Simulation summary

## tetragonal Co₄Si in I4/m
MACE-MPA-0 (machine-learned potential) results
second-order elastic constant C44: 127.1 GPa
Poisson's ratio (Voigt–Reuss–Hill average): 0.326
polycrystalline longitudinal sound velocity: 6.301 km/s
polycrystalline shear wave velocity: 3.199 km/s
Debye temperature from elastic constants: 484.4 K

## rhombohedral AlLaPtAu in R3m
PET-MAD-S 1.6 (machine-learned potential) results
second-order elastic constant C44: 32.15 GPa
Poisson's ratio (Voigt–Reuss–Hill average): 0.330
polycrystalline longitudinal sound velocity: 3.621 km/s
polycrystalline shear wave velocity: 1.824 km/s
Debye temperature from elastic constants: 218.6 K